At the r2SCAN meta-GGA level, a neutral Fe-on-Cu antisite in CuFeMn2O6 (R3) (40-atom cell, from the pure elements) (remark: doubtful: it includes the strain energy of another functional's geometry) shows a formation energy of -0.9 eV.
According to r2SCAN meta-GGA, Nb(Ti) in BaSrTi2O6 (Amm2) (1 out of 8) has an a-axis length of 3.968 Å, a b-axis length of 7.945 Å, a length of lattice vector c of 7.947 Å, a doped-site bond distance d_avg, averaged over the 6 nearest neighbours of 1.987 Å and a change in average atomic volume of 0.592 %.
According to r2SCAN meta-GGA, TaNbW2S8 (Cmm2) has a volumetric mass density of 6.333 g/cm3, an average nearest-neighbor distance ⟨dNN⟩ of 2.372 Å, an a-axis length of 8.365 Å, a b-axis length of 8.378 Å, a length of lattice vector c of 6.720 Å and an average distance between S and its 3 nearest neighbours of 2.433 Å.
Experiment gives HfN (Fm-3m) a work function of 3.7 eV. At the DFT (PBEsol) level, the (10-10) facet of HfN (P6_3/mmc) (thickness t = 10.9 Å) shows a work function of 3.8 eV.
According to WC, a (100)-cut slab of VO2 (≈11 Å thick, O → S substitution at the outermost O sites) has a work function of 5.8 eV.
Measurements on Mn3Ga (tetragonal, I4/mmm) find a density of 7184 kg/m³ (300 K, from X-ray cell). At the DFT-LDA level, Mn3Ga (P6_3/mmc) shows an a-axis length of 5.003 Å, a length of lattice vector c of 4.049 Å, a volumetric mass density of 8.877 g/cm3, an average nearest-neighbor distance ⟨dNN⟩ of 2.433 Å and a minimum atomic pair distance r_min of 2.410 Å.
At the AM05 level, the (11-20) facet of Hg2STe (R3m) (thickness t = 6.6 Å) shows a surface energy per unit area of 0.2 J m⁻².
According to DFT-LDA, a sheet of Ga2SeS (P3m1) (4 layers) has a calculated smallest valence-to-conduction band gap at the same k-point of 1.145 eV.